- amorphous In-Ga-O with In:Ga = 1:2, O atom (bonded to 2 In and 1 Ga; 2.67 Å from the defect) at an O vacancy (charge +2; the missing O was bonded to 2 In and 2 Ga; nearest metals Ga at 2.3 Å, In at 2.4 Å, Ga at 2.4 Å, In at 2.4 Å and Ga at 3.3 Å): r2SCAN (remark: such values missed their lab check; a learned potential made the glass) ¹⁷O C_Q 4.29 MHz, electric field gradient asymmetry parameter 0.44
- amorphous In-Ga-Zn-O (In:Ga:Zn = 2:3:1), O atom (bonded to 1 In and 2 Ga; 3.38 Å from the defect) at interstitial H (charge +1; as a hydroxyl; nearest metals Ga at 2.3 Å, Ga at 2.6 Å, In at 2.6 Å, In at 3.0 Å and Ga at 3.0 Å): HSE06 on r2SCAN geometries (remark: such values missed their lab check; a learned potential made the glass) ¹⁷O C_Q 5.62 MHz
- amorphous In-Ga-Zn-O (In:Ga:Zn = 1:4:1), O atom (bonded to 1 In, 1 Ga and 1 Zn; 3.75 Å from the defect) at an O vacancy (charge 0; the missing O was bonded to 1 In, 1 Ga and 2 Zn; nearest metals Zn at 1.7 Å, In at 1.7 Å, Zn at 1.8 Å, Ga at 2.4 Å and Ga at 3.6 Å): r2SCAN (remark: such values missed their lab check; a learned potential made the glass) ¹⁷O C_Q 5.55 MHz, electric field gradient asymmetry parameter 0.25
- amorphous In-Ga-Zn-O (In:Ga:Zn = 3:2:1), O atom (bonded to 1 In, 1 Ga and 2 Zn; to 1 Ga and 2 Zn without the defect; 3.30 Å from the defect) at an O vacancy holding one H (charge +1; as H on metal; the missing O was bonded to 1 In, 1 Ga and 1 Zn; nearest metals Ga at 1.7 Å, In at 2.0 Å, Zn at 3.2 Å, Ga at 3.2 Å and In at 3.7 Å): r2SCAN (remark: such values missed their lab check; a learned potential made the glass; includes a lasting rearrangement of the glass; the sign means little, as η is near 1) ¹⁷O C_Q 2.14 MHz, electric field gradient asymmetry parameter 0.92